Calculated properties

## gaseous MgPh2, name: diphenylmagnesium
ωB97M-V//ωB97X-D3(BJ) results
Mg(3s) character of the attached electron's orbital at the anion's equilibrium geometry: 49 %
C(2p) character of the attached electron's orbital at the anion's equilibrium geometry: 11 %
C(2s) character of the attached electron's orbital at the anion's equilibrium geometry: 7 %
excess-electron orbital weight outside the occupied free-atom shells (relaxed anion): 33 %
√⟨r²⟩ of the excess-electron orbital at the anion's equilibrium structure: 2.6 Å